DFT results

compound  space group  functional  result
La3SbN  Pm-3m  DFT (PBEsol)  coherence length without defects 71 nm; product of λ and the phonons' mean square energy 196 meV²; spread of the superconducting gap over the Fermi surface 36 %; London penetration depth without defects 55 nm; logarithmic mean energy of the phonons that couple 8.0 meV
CuLa$_2$  Pnma, orthorhombic  DFT (PBEsol)  coherence length without defects 45 nm; product of λ and the phonons' mean square energy 65 meV²; spread of the superconducting gap over the Fermi surface 17 %; London penetration depth without defects 101 nm; logarithmic mean energy of the phonons that couple 6.7 meV
PaO2  Fm-3m  DFT (PBEsol)  coherence length without defects 1147 nm; product of λ and the phonons' mean square energy 560 meV²; London penetration depth without defects 71 nm; logarithmic mean energy of the phonons that couple 32.9 meV